compound, system, functional, remark, electronic reaction energy [eV], reaction free energy with each gas at 1 bar (200 °C) [eV], reaction free energy with each gas at 1 bar (300 °C) [eV], reaction free energy with each gas at 1 bar (400 °C) [eV]
reaction Co(tmeda)Cl2(g) + Si3H8(g) → CoSi2(s) + tmeda(g) + SiCl2(g) + 4 H2(g), tmeda: tetramethylethylenediamine, optB88-vdW//rev-vdW-DF2, "this method missed its lab check, putting depositions too far uphill", -1.03, -3.40, -3.82, -4.26
reaction Pt(CH2CHCH2)2(g) + H2(g) → Pt(s) + 2 CH3CHCH2(g), -, optB88-vdW//rev-vdW-DF2, "this method missed its lab check, putting depositions too far uphill", -1.96, -2.09, -2.16, -2.21
reaction Al(CH3CH(CH2)CH3)3(g) + Rh(acac)(CO)2(g) → RhAl(s) + CH3CCC(CH3)O(g) + 3 CH3C(CH2)CH3(g) + 2 CO(g) + H2(g) + H2O(g), acac: acetylacetonate, optB88-vdW//rev-vdW-DF2, "this method missed its lab check, putting depositions too far uphill", 3.33, -1.67, -2.60, -3.52
the reaction Ru(Me-amd)2(CO)2(g) + 2 Al(CH3)3(g) → Ru(s) + 2 Al(Me-amd)(CH3)2(g) + C2H6(g) + 2 CO(g), "Me-amd: N,N'-dimethylacetamidinate", r²SCAN+rVV10//rev-vdW-DF2, "this method missed its lab check, putting depositions too far uphill", -1.83, -2.99, -3.23, -3.46
the reaction IrF6(g) + 3 CH3CH2OH(g) → Ir(s) + 3 CH3CHO(g) + 6 HF(g), -, optB88-vdW//rev-vdW-DF2, "this method missed its lab check, putting depositions too far uphill", -3.07, -7.01, -7.73, -8.47
reaction 6 Al(CH3CH(CH2)CH3)3(g) + Ru(CO)4(g) → RuAl6(s) + 9 CH3CH(CH3)CH3(g) + 9 CH3C(CH2)CH3(g) + 4 CO(g), -, r²SCAN+rVV10//rev-vdW-DF2, "this method missed its lab check, putting depositions too far uphill", -0.25, -11.41, -13.59, -15.73
reaction Nb(CH3)3Cl2(g) + 3 SiH3N(CH3)2(g) → NbSi2(s) + 3 CH3NCH2(g) + SiCl2(g) + 9/2 H2(g) + 3 CH4(g), -, r²SCAN+rVV10//rev-vdW-DF2, "this method missed its lab check, putting depositions too far uphill", 1.82, -2.92, -3.80, -4.68
reaction 3 MoO2Br2(g) + 5 Si2Cl6(g) + 15 H2(g) → Mo3Si(s) + 3 SiBr2(g) + 6 SiO(g) + 30 HCl(g), -, rev-vdW-DF2, "this method missed its lab check, putting depositions too far uphill", 31.37, 18.97, 16.49, 14.04
the reaction MoBr4(g) + CH3OH(g) → Mo(s) + CO(g) + 4 HBr(g), -, rev-vdW-DF2, "this method missed its lab check, putting depositions too far uphill", 2.40, 0.13, -0.25, -0.62
reaction 2 TaBr5(g) + 13/2 [AlH(CH3)2]2(g) → Ta2Al(s) + 5 Al(CH3)3(g) + 4 Al(CH3)2Br(g) + 3 Al(CH3)Br2(g) + 13/2 H2(g), -, rev-vdW-DF2, "this method missed its lab check, putting depositions too far uphill", 0.03, -7.62, -9.10, -10.58
reaction Rh(C2H4)2Cp(g) + 10 O2(g) → Rh(s) + 9 CO2(g) + 9/2 H2(g) + 2 H2O(g), -, r²SCAN+rVV10//rev-vdW-DF2, "this method missed its lab check, putting depositions too far uphill", -40.28, -43.07, -43.55, -44.05
reaction 9 RhSi(s) + Si3H8(g) → 3 Rh3Si4(s) + 4 H2(g), -, RPBE//rev-vdW-DF2, not checked against measurements, -0.39, -1.83, -2.09, -2.36